{"compound": "Ti2Ni3CuAl2", "space_group": "P3m1", "system": "Ag substituting for Ni (next to 3 Al, 1 Cu, 3 Ni and 4 Ti), 1 in 12", "method": "r²SCAN+rVV10", "substitution energy E_sub [eV]": 1.6}
{"compound": "(100) LaOsGe₃ surface", "space_group": "I4mm", "system": "13.2 Å thin film", "method": "WC", "electronic density of states near the Fermi level (within about 0.2 eV) [states/eV per atom]": 0.441}
{"compound": "(100) InAl₂As₃ surface", "space_group": "Pmn2₁", "system": "8.2 Å thin film", "method": "r2SCAN meta-GGA", "electron affinity [eV]": 3.9}
{"compound": "HfPt₂Se₃Te₃", "space_group": "Cm", "system": "2D form, 2 ML", "method": "HSE06+D3(BJ)", "calculated electronic band gap [eV]": 0.6}
{"compound": "Be₃HgTe₂S₂", "space_group": "Cmm2", "method": "WC", "volume [Å^3/atom]": 21}
{"compound": "(101) Ag₄Sn surface", "space_group": "I4/m", "system": "7.1 Å thin film", "method": "r²SCAN+D3(BJ)+SOC", "electronic density of states near the Fermi level (within about 0.2 eV) [states/eV per atom]": 0.371}
{"compound": "Hf₄C₂SbAs", "space_group": "P6̄m2", "method": "r²SCAN-L", "electronic density of states near the Fermi level (within about 0.2 eV) [states/eV per atom]": 0.512}
{"compound": "B₈PAs₆Sb", "space_group": "Cm", "system": "V_B× defect (site 4 of 8), periodic cell with 32 atoms", "method": "MS-PBEl", "calculated E_LUMO − E_HOMO [eV]": 0.000}